Simulation summary

scalar-relativistic r2SCAN gives an isolated Os⁰–Au⁰ atom pair (lowest electronic state found, spin-unrestricted) an expectation value of S² (1.6 Å apart) of 3.77, an expectation value of S² (1.8 Å apart) of 3.79, an expectation value of S² (2 Å apart) of 8.78, an expectation value of S² (2.2 Å apart) of 8.78 and an expectation value of S² (2.4 Å apart) of 8.78.
ωB97M-V//ωB97X-D3(BJ) predicts that the gas-phase dissociation ZrMeF⁻ → ZrMe + F⁻ (remark: not checked against measurements; a ground state's spin is unsure) has a dissociation energy at 0 K of 4.20 eV.
r2SCAN+rVV10 gives a slab model of the orthorhombic Pca21 Hf0.5Zr0.5O2 (110) surface (free-standing, 7 cation layers) (polar axis c, Hf and Zr in alternate planes, bare) (remark: not checked against measurements) a surface stress along the cell's 5.06 Å edge (positive if tensile) of -1.82 N/m, a surface stress perpendicular to the cell's 5.06 Å edge (positive if tensile) of 3.65 N/m and a magnitude of the shear surface stress along the cell's 5.06 Å edge of 0.77 N/m.
r2SCAN + harmonic transition-state theory gives an oxygen vacancy close to the Si(001)–SiO2 interface in structural model 2 (1.4 Å into the Si from interface 1, total charge 0, reaction: Si-Si + H2O → Si-OH + H-Si) (remark: one path at one site in one model; may include a change elsewhere in the stack; only H's modes are counted, with one too many at the saddle; no tunnelling; not checked against measurements) a kinetic isotope effect on the forward rate, hydrogen over deuterium (at 125 °C) of 2.2, a kinetic isotope effect on the forward rate, hydrogen over deuterium (at 400 °C) of 1.5, a kinetic isotope effect on the reverse rate, hydrogen over deuterium (at 125 °C) of 0.9 and a kinetic isotope effect on the reverse rate, hydrogen over deuterium (at 400 °C) of 0.9.